## surface step CH$_{2}$CHCH$_{2}$* + O* → CH$_{2}$CCH$_{2}$* + OH* on the (211) face of iridium
harmonic transition-state theory on RPBE//rev-vdW-DF2 results
remark: a much lower path may exist
base-10 logarithm of the per-site forward rate constant in s⁻¹ at 200 °C and unit coverages: -14.4
base-10 logarithm of the per-site forward rate constant in s⁻¹ at 300 °C and unit coverages: -9.8
base-10 logarithm of the per-site forward rate constant in s⁻¹ at 400 °C and unit coverages: -6.5
log10 of the reverse rate constant in s⁻¹ at 300 °C, per site at unit coverages: -5.0

## Ti-doped InGaZnO$_{4}$ (R3m, 6.25% of In sites, 7.7×10²⁰ cm⁻³), crystal with separate Ga and Zn layers, neutral dopants in a periodic supercell, undoped r2SCAN lattice parameters, without SOC
r2SCAN meta-GGA results
remark: not checked against measurements
penetration of the Fermi level into the rigid conduction band of the undoped host filled with as many electrons: 1.000 eV
rigid-band density of states at the Fermi level of the undoped host at the same electron concentration: 1.5e+21 per eV per cm³

## unsupported 8-cation-layer HfO$_{2}$ ($\bar{1}$01) slab cleaved from the monoclinic P21/c phase, double-sided HF adsorption, 3 per side per 35 Å² cell
r2SCAN+rVV10 results
remark: not checked against measurements
surface formation energy (mean of both faces, relative to the crystal and free HF at 0 K): -0.96 J/m2
relative energy ΔE taking the bulk m-phase (P21/c) and isolated HF at 0 K as zero: -260.8 meV per cation
average adsorption energy E$_{ads}$ per HF molecule, referenced to the clean slab (negative if favourable): -2.031 eV

## atomic F adsorbed on Si-terminated C54-TiSi2(111)
rev-vdW-DF2 results
remark: this method missed its lab check on binding energies
harmonic free energy of adsorption at 10 Pa and 200 °C: -4.02 eV
harmonic free energy of adsorption at 10 Pa and 300 °C: -3.82 eV
harmonic free energy of adsorption at 10 Pa and 400 °C: -3.62 eV

## Ti2Rh [I4/mmm], r2SCAN structure
r2SCAN+SOC results
ballistic-limit conductance per cross-sectional area, current crossing the (001) plane: 0.402 ×10¹⁵ S/m²
ballistic-limit conductance per cross-sectional area, current crossing the (100) plane: 0.584 ×10¹⁵ S/m²
ballistic-limit conductance per cross-sectional area, current crossing the (110) plane: 0.508 ×10¹⁵ S/m²
ballistic-limit conductance per cross-sectional area, current crossing the (101) plane: 0.564 ×10¹⁵ S/m²
ballistic-limit conductance per cross-sectional area, current crossing the (111) plane: 0.511 ×10¹⁵ S/m²

## O-site C near the a-Al$_{2}$O$_{3}$/a-InGaZnO$_{4}$ interface, in the amorphous InGaZnO$_{4}$, 1.2 Å away from interface 1
TASK results
remark: one site in one model; one charge is only metastable; the glass itself may hold the carrier; includes a wider rearrangement of the stack; the same calculation in HSE06 missed its lab check
+4/+3 trap level above the valence band edge of amorphous InGaZnO$_{4}$: 3.44 eV

## gas-phase negative ion formation via e⁻ + OsO$_{3}$F$_{2}$ → OsO$_{3}$F⁻ + F
ωB97M-V//ωB97X-D3(BJ) results
remark: not checked against measurements
0 K thermochemical threshold energy: -0.39 eV

## ZrO$_{2}$ (polar orthorhombic Pca2₁) doped with Sc on 6.25% of the cation sublattice and charge-balanced by vacancies on 1.56% of O sites, (111) film, +2% epitaxial strain, one Zr$_{30}$Sc$_{2}$O$_{63}$ SQS supercell
DFT (PBEsol) results
remark: not checked against measurements
average low-frequency dielectric constant at constant strain: 30.2
clamped out-of-plane dielectric constant of the film (static): 28.9
orientationally averaged ε$_{∞}$: 5.44
low-frequency dielectric constant along [100], the long axis, at constant strain: 23.6
clamped static relative permittivity along b: 31.8
static dielectric constant along the polar c axis at fixed strain: 35.1

## zinc-blende gallium monoarsenide [F$\bar{4}$3m], Ga monovacancy ($\mathrm{V_{Ga}}$), lowest-energy structure taken separately for each charge
HSE06 hybrid DFT results
remark: it may have changed its form
formation energy relative to the unstrained crystal at -2% biaxial strain in the (001) plane, most stable orientation, defect charge -2, Fermi energy at the valence band edge: -397 meV

## dissociation of adsorbed NH$_{3}$ into adsorbed NH$_{2}$ and H on CO-precovered Mo(110) (7.1 CO per nm²), slab cell with a surface area of 1.12 nm²
r2SCAN+rVV10//rev-vdW-DF2 results
remark: not checked against measurements
ΔE of reaction with adsorbates at infinite separation: -0.40 eV

## the gas-phase dissociative ionization e⁻ + GeMe3(iPr) → GeMe2(iPr)⁺ + CH3 + 2 e⁻
r2SCAN-D4//ωB97X-D3(BJ) results
remark: not checked against measurements
0 K thermochemical threshold energy: 9.41 eV

## the gas-phase dissociative ionization e⁻ + Hf(EtCp)(NMe2)2 → Hf(EtCp)(NMe2) + NMe2⁺ + 2 e⁻
r2SCAN-D4//ωB97X-D3(BJ) results
remark: not checked against measurements; a ground state's spin is unsure; the ion is taken intact, though it has a lower isomer
0 K thermochemical threshold energy: 12.55 eV

## amorphous InGaZnO4 (cooled at 3 K/ps), Zn atom (bonded to 4 O; 2.95 Å from the defect) at an O vacancy holding one H (charge +1; as H on metal; the missing O was bonded to 1 In, 1 Ga and 2 Zn; nearest metals Zn at 1.8 Å, In at 2.2 Å, Zn at 2.3 Å, Zn at 3.0 Å and Ga at 3.1 Å)
r2SCAN meta-GGA results
remark: such values missed their lab check; a learned potential made the glass
⁶⁷Zn quadrupolar coupling constant C_Q: -18.4 MHz
EFG asymmetry parameter η: 0.33

## decomposition NH$_{2}$* → NH* + H* over Al-terminated γ-TiAl(110)
harmonic transition-state theory on r2SCAN+rVV10//rev-vdW-DF2 results
remark: the same calculation in rev-vdW-DF2 missed its lab check on barriers; the slab's lower magnetic state isn't used
log10(k$_{1}$/s⁻¹), forward step, T = 200 °C: 4.2
log10(k$_{1}$/s⁻¹), forward step, T = 300 °C: 5.8
log10(k$_{1}$/s⁻¹), forward step, T = 400 °C: 6.9
log10 of the reverse rate constant in s⁻¹ at 300 °C, per site at unit coverages: -1.2

## titanium carbosilicide [P6$_{3}$/mmc]
r2SCAN + Boltzmann transport results
remark: this method missed its lab check
ρ$_{ph}$ along the a axis at 295 K: 17.5 uOhm cm
phonon-limited electrical resistivity along c at 295 K: 23.1 uOhm cm
ρ$_{ph}$,avg at 295 K (average over directions): 19.0 uOhm cm

## interstitial O at the Σ9(221)[1$\bar{1}$0] STGB in CsCl-type RuAl, with 1.25 solute atoms per square nanometre
LAK + Landauer transport results
remark: the same calculation in r2SCAN missed its lab check on pure metals' clean boundaries; may not be converged
excess specific resistance relative to the clean boundary: 0.162 fΩ m²
AR: 1.06 fΩ m²
mean probability of electron backscattering at the interface: 59.4 %
Landauer conductance per unit cross-sectional area: 0.5588 ×10¹⁵ S/m²

## 4-layer MoSe$_{2}$ with AbA BcB CaC BcB stacking, stacking sequence read from the bottom up, capital letters denote anions
r2SCAN+rVV10 results
remark: not checked against measurements
interlayer binding energy per unit area per interface: 21.70 meV Å⁻²

## loss of the N(CH$_{3}$)$_{2}$ ligand from Al(N(CH$_{3}$)$_{2}$)(CH$_{3}$)* to form Al(CH$_{3}$)* and N(CH$_{3}$)$_{2}$* on the Al-terminated (110) surface of Al$_{3}$Ti
r2SCAN+rVV10//rev-vdW-DF2 results
remark: this method puts whole depositions too far uphill
ΔE of reaction with adsorbates at infinite separation: 0.25 eV

## tantalum heminitride [P$\bar{3}$m1], structure optimized with r2SCAN
HSE06 hybrid DFT results
Fermi velocity averaged over the Fermi surface: 9.20 ×10⁵ m/s

## gas-phase reaction TaCl5(NH3) → TaCl5 + NH3
r2SCAN-D4//PBE0-D3(BJ) results
remark: not checked against measurements
reaction enthalpy for bond cleavage at 298 K: 111.7 kJ mol⁻¹

## Hf$_{0.5}$Zr$_{0.5}$O$_{2}$ in the tetragonal P42/nmc phase with 6.25% lanthanum and 6.25% tantalum substitution on the cation sublattice, 0% biaxial strain relative to the polar phase's (001) plane, lowest-energy orientation for this phase, one Hf$_{14}$Zr$_{14}$La$_{2}$Ta$_{2}$O$_{64}$ SQS cell
DFT (PBEsol) results
remark: the same calculation in r2SCAN+rVV10 missed its lab check; the tetragonal cell is distorted, and is tetragonal only on average
average low-frequency dielectric constant at constant strain: 58.6
ε$_{⊥}$ at constant strain (4-fold axis in-plane): 67.0
smallest principal static relative permittivity, strain-clamped: 21.8
median principal value of the static relative permittivity tensor, constant strain: 59.5
maximum principal value of the clamped static dielectric tensor (constant strain): 94.5

## a Si dangling bond (backed by two N and one O) near the interface of Si2N2O on Si(001), 3.4 Å into the amorphous Si2N2O from interface 2, total charge 0, reaction: Si• + H2O → Si-OH + H
r2SCAN+rVV10 results
remark: one path at one site in one model; the bonds that change differ from those named; the released atom ends up bonded, not free; not checked against measurements
activation energy for the reverse reaction, E$_{a}$,r: 1.77 eV

## pyridine adsorbed on amorphous SiO2 with 4.1 Si-CH3 per nm², coverage 0.69 per nm², intact
r2SCAN+rVV10 results
remark: one small patch, and a learned potential made the glass
Q$_{Bader}$(adsorbate), net: 0.02 e
shift in the local vacuum level above the surface upon adsorption: 0.24 eV

## amorphous Si3N4 with 4.3 F and 4.3 NH per nm², band of the bend of NH bonded to two Si (mixed with the antisymmetric Si-N stretch of NH bonded to two Si; the higher in wavenumber of 2 such; 4 modes per cell), 1.2 nm² cell
rev-vdW-DF2 results
remark: not checked against measurements; one small patch, and a learned potential made the glass
infrared intensity per cell for polarization perpendicular to the surface: 29 km/mol